{"formula": "GeSn2N4", "sg": "P21/m", "xc": "DFT-LDA", "remark": "doubtful", "reciprocal of the direction-averaged inverse hole effective mass [mₑ]": 3.706}
{"formula": "ordered BaAl2As0.5P1.5", "sg": "P21", "case": "-1.5% uniaxial deformation along [100]", "xc": "GGA-PBE", "reciprocal of the direction-averaged inverse hole effective mass [mₑ]": 0.794, "total energy per atom referenced to zero strain [meV per atom]": 0.986, "axial stress under uniaxial loading (tensile positive) [GPa]": -0.799}
{"formula": "LiNbCl6", "sg": "R-3", "case": "-0.8% uniaxial strain along [0001]", "xc": "vdW-DF", "remark": "doubtful", "reciprocal of the direction-averaged inverse hole effective mass [mₑ]": 3.009}
{"formula": "Pb2ZrTiO6", "sg": "Pmm2", "xc": "GGA-PBE", "remark": "doubtful", "reciprocal of the direction-averaged inverse hole effective mass [mₑ]": 0.511}
{"formula": "ordered Sn1.5Ge0.5SiN4", "sg": "Pm", "case": "-2% uniaxial deformation along [001]", "xc": "GGA-PBE", "remark": "doubtful", "reciprocal of the direction-averaged inverse hole effective mass [mₑ]": 4.275}
{"formula": "Pb2MgSe2Te", "sg": "P-3m1", "case": "+1.6% uniaxial deformation along [0001]", "xc": "GGA-PBE", "reciprocal of the direction-averaged inverse hole effective mass [mₑ]": 0.229, "total energy per atom referenced to zero strain [meV per atom]": 1.134, "axial stress under uniaxial loading (tensile positive) [GPa]": 0.847}
{"formula": "ordered Sn0.125Si0.375Ge0.5", "sg": "P-4m2", "case": "-1.6% uniaxial deformation along [001]", "xc": "GFN1-xTB (tight binding)", "remark": "doubtful: the gap is so narrow that the bands may be inverted", "reciprocal of the direction-averaged inverse hole effective mass [mₑ]": 0.131}
{"formula": "fergusonite YNbO4", "sg": "C2/c", "xc": "vdW-DF", "remark": "doubtful", "reciprocal of the direction-averaged inverse hole effective mass [mₑ]": 2.012}
{"formula": "Y2Ga3N5", "sg": "Immm", "xc": "GGA-PBE", "reciprocal of the direction-averaged inverse hole effective mass [mₑ]": 0.204}
{"formula": "Al3P2As", "sg": "P3m1", "xc": "DFT-LDA", "reciprocal of the direction-averaged inverse hole effective mass [mₑ]": 0.309}
{"formula": "ordered Sr0.5Ba0.5Mg2Sb2", "sg": "P2/m", "xc": "GGA-PBEsol", "reciprocal of the direction-averaged inverse hole effective mass [mₑ]": 0.225, "polycrystalline shear modulus in the Voigt-Reuss-Hill approximation [GPa]": 26.34, "Hill Young's modulus EH [GPa]": 64.81, "polycrystalline Poisson's ratio ν (Hill average)": 0.230, "speed of sound (longitudinal, polycrystalline) [km s⁻¹]": 4.139}
{"formula": "ordered AlP0.5As0.25Sb0.25", "sg": "Pmm2", "case": "under 6 GPa", "xc": "GGA-PBEsol", "remark": "doubtful: the gap is so narrow that the bands may be inverted", "reciprocal of the direction-averaged inverse hole effective mass [mₑ]": 0.350}
{"formula": "Sc6InN7", "sg": "C2/m", "xc": "r2SCAN+rVV10", "reciprocal of the direction-averaged inverse hole effective mass [mₑ]": 0.472}
{"formula": "ZnSnN2", "sg": "P21/c", "xc": "DFT-LDA", "remark": "doubtful: the gap is so narrow that the bands may be inverted", "reciprocal of the direction-averaged inverse hole effective mass [mₑ]": 0.112}
{"formula": "In6P5As", "sg": "P-4m2", "xc": "GGA-PBEsol", "reciprocal of the direction-averaged inverse hole effective mass [mₑ]": 0.080}
{"formula": "ordered Al0.5In0.5GaO3", "sg": "P-3m1", "case": "ε_biax = -1% in the (0001) plane", "xc": "PBEsol+D3", "remark": "doubtful", "reciprocal of the direction-averaged inverse hole effective mass [mₑ]": 1.607}